Computed values

barium bismuth tantalum oxide (Ba₂BiTaO₆) (R3̄) by DFT-PBEsol → mean electron mass 0.48 m_e
AlAs (aluminium arsenide) (P6₃/mmc), P = 2 GPa by rev-vdW-DF2 → density of states within about 0.2 eV of the Fermi level 0.219 states/eV per atom, mean Fermi velocity 5.903 10⁵ m/s
lutetium nickel germanide (LuNi₂Ge₂) (I4/mmm) by PET-OMat-S (machine-learned potential) (remark: without LO-TO splitting) → top optical phonon 265 cm-1
VSr₂SO₆ (P1̄) by DFT (r2SCAN) → net moment 0.00 μB/atom